r2SCAN+rVV10 run on otherwise hydrogen-terminated Si(110) surface, loss peak (mostly the Si-H stretch of SiH bonded to Ge and two Si) in the infrared difference spectrum (after less before, reacting groups only, field normal to the surface, 20 cm-1 line width) of the step SiH2Cl* → SiH* + HCl(g) (at two bonded surface atoms (Ge-SiH2Cl and Ge-H)), supercell cross-section 1.3 nm² (remark: the product may have lower forms) finished: harmonic vibrational frequency = 2167 1/cm
DFT-PBEsol run on SiO2(101) (α-cristobalite, 4.9 NH2/nm²), band of the scissor of NH2 bonded to Hf and Si (one mode per cell) at the reacting site after the step N-H* + Hf(NEtMe)4 → N-Hf(NEtMe)3* + HNEtMe, supercell cross-section 1.6 nm² (remark: such values missed their lab check in r2SCAN+rVV10; one of several forms of this termination; the product may have lower forms) finished: harmonic vibrational frequency = 1537 1/cm